Crystal, Symmetry, Functional, Result, lab value
ThSiO4, Ia-3d, DFT (r2SCAN), theoretical density 6.72 g/cm^3; cohesive energy per atom 7.07 eV per atom, "ThSiO4 (tetragonal, I41/amd): density 6.7 g/cm³ (298 K)"
Y11ThTa3TcO28, P1, DFT (r2SCAN), theoretical density 6.49 g/cm^3; ΔE vs. competing phases 20 meV per atom; cohesive energy per atom 7.28 eV per atom, -
La2YThN4 (lanthanum yttrium thorium nitride), P2/m, DFT (r2SCAN), theoretical density 7.88 g/cm^3; ΔE vs. competing phases 24 meV per atom; cohesive energy per atom 6.35 eV per atom; DOS(EF) 0.20 per eV per atom, -
BaTa10C9 (barium tantalum carbide), P4/mmm, DFT (r2SCAN), theoretical density 11.68 g/cm^3; ΔE vs. competing phases 142 meV per atom; cohesive energy per atom 8.03 eV per atom; DOS(EF) 0.44 per eV per atom, -
Pt13B2, P-1, DFT (r2SCAN), theoretical density 18.62 g/cm^3; ΔE vs. competing phases 24 meV per atom; cohesive energy per atom 5.85 eV per atom; DOS(EF) 0.57 per eV per atom, -
CsAlTa4Te4 (cesium aluminum tantalum telluride), Immm, r2SCAN+rVV10, theoretical density 7.98 g/cm^3; ΔE vs. competing phases -67 meV per atom; cohesive energy per atom 5.41 eV per atom; DOS(EF) 0.09 per eV per atom, -
LaCeN3 (lanthanum cerium nitride), Cmcm, DFT (r2SCAN), theoretical density 7.01 g/cm^3; ΔE vs. competing phases -20 meV per atom; cohesive energy per atom 5.84 eV per atom; DOS(EF) 0.18 per eV per atom, -
ScZr5ZnSb, Pmm2, r2SCAN+rVV10, theoretical density 6.69 g/cm^3; ΔE vs. competing phases 122 meV per atom; cohesive energy per atom 5.12 eV per atom; DOS(EF) 0.95 per eV per atom, -